Simulation summary

[r²SCAN+DMFT at 600 K with a fixed double counting, paramagnetic] kagome Fe3Sn2: charge gap of the paramagnetic DMFT solution = 0.0 eV, largest single-axis instantaneous local moment from dynamical mean-field theory = 2.26 Bohr magnetons, max. long-lived local moment mz (DMFT, PM phase) = 1.60 Bohr magnetons
[AFQMC on cohesion (against r²SCAN)] chalcopyrite N2SiZn: change in cohesive energy on going from DFT to auxiliary-field QMC = 0.04 eV/atom
[hybrid DFT (HSE06)] Ag4Hg3Se9Sn2 (P1): calculated electronic band gap = 1.00 eV
[hybrid DFT (HSE06)] Al2CoF9 (P-3m1): mean atomic volume = 12.4 A^3/atom
[PBEsol+DMFT at 600 K, paramagnetic] double perovskite CrMn2O6Sb: largest single-axis instantaneous local moment from dynamical mean-field theory = 4.87 Bohr magnetons, max. long-lived local moment mz (DMFT, PM phase) = 4.86 Bohr magnetons, paramagnetic DFT+DMFT gap = 2.59 eV
[DFT (r2SCAN)] NbV2C (Cmcm), (021) surface: WF = 4.20 eV
[DFT (r2SCAN)] AgCrS2 (R3m): B0 = 84 GPa
[DFT (r2SCAN)] Al2C2NbTi3 (P3m1), (01-11) surface: E_surf = 2.30 J/m²